Computed values

Task: estimate the r²SCAN result for W3Si4 (space group I4/mmm, no. 139).
Answer: calculated electronic band gap 0.00 eV